Computed values

We ran HISS on a near-interface Si-O bond in nitrided SiO2 on Si(001) (0.9 Å into the amorphous SiO2 from interface 1, total charge 0, reaction: among the atoms of Si-O + HF, a step that breaks F-H and forms Si-F and O-H) (remark: one path at one site in one model; not checked against measurements) and found that its EFS − EIS is 1.11 eV.

When an As dangling-bond defect (Ga2In back-bonded) in the near-interface region of the Al2O3/In0.5Ga0.5As(110) stack (1.1 Å into the In0.5Ga0.5As from interface 2, the lower (110) face of In0.5Ga0.5As against Al2O3, total charge 0, reaction: As-H + H2O → As-OH + H2) is calculated with hybrid DFT (HSE06) (remark: one path at one site in one model; an end point may not be fully relaxed; the path dips below its start; not checked against measurements), the EFS − EIS is 0.92 eV.